Computed values

When a Ga atom (with a share of the trapped electrons; neighbours O at 1.90, 1.97, 1.97 and 2.00 Å; nearest metal Ga at 2.91 Å; 1.83 Å from the defect) at an O vacancy (charge 0; the missing O was bonded to 1 In and 2 Ga; nearest metals In at 1.6 Å, Ga at 1.8 Å, Ga at 2.1 Å, In at 2.9 Å and In at 3.6 Å) in amorphous In-Ga-Zn oxide (In:Ga:Zn = 2:3:1) is calculated with r2SCAN ΔSCF (remark: not checked against measurements; a learned potential made the glass), the Ga 2p chemical shift in binding energy, referenced to the average of all Ga sites in the defect-free film is -0.37 eV.
We ran HSE06 ΔSCF on r2SCAN geometries on a Ga atom (neighbours O at 1.82, 1.83, 1.86 and 1.88 Å; nearest metal Ga at 2.82 Å; 1.96 Å from the defect) at an O vacancy (charge +2; the missing O was bonded to 3 Ga; nearest metals Ga at 2.0 Å, Ga at 2.1 Å, Ga at 2.7 Å, Ga at 2.7 Å and Zn at 3.2 Å) in non-crystalline Ga-Zn oxide of metal composition Ga:Zn = 5:1 (remark: not checked against measurements; a learned potential made the glass; without the cell's charged background, about 0.2 eV higher per unit of positive charge) and found that its Ga 2p chemical shift in binding energy, referenced to the average of all Ga sites in the defect-free film is 0.23 eV.